Simulation summary

Q: What does rev-vdW-DF2 give for the band of the Si-O stretch of O bonded to Mo and Si (mixed with the Mo-O stretch of O bonded to Mo and Si; bend of OH bonded to Si; one mode per cell) at the reacting site after the step O-H* + MoO2Cl2 → O-MoO2Cl* + HCl on Si(100)-(2×1) with coadsorbed OH and H (one pair per dimer, all OH along one edge of the dimer row) (1.2 nm² cell) (remark: the product may have lower forms)?
A: The average length of the bonds undergoing the stretching vibration is 1.705 angstrom.

Q: What does PBEsol give for the band of the antisymmetric C-H stretch of CH3 bonded to Si (24 modes per cell) on α-cristobalite SiO2(101) with 2.4 OSiMe3 and 2.4 OH per nm² (1.6 nm² cell) (remark: one of several forms of this termination)?
A: The average length of the bonds undergoing the stretching vibration is 1.103 angstrom.

Q: What does PBEsol give for the band of the C-H stretch of CH2 bonded to C and N (the higher in wavenumber of 2 such; 2 modes per cell) at the reacting site after the step N-H* + Hf(NEtMe)4 → N-Hf(NEtMe)3* + HNEtMe on β-Si3N4(0001) with 6.0 NH2 and 6.0 NH per nm² (1.5 nm² cell) (remark: the product may have lower forms)?
A: The average length of the bonds undergoing the stretching vibration is 1.105 angstrom.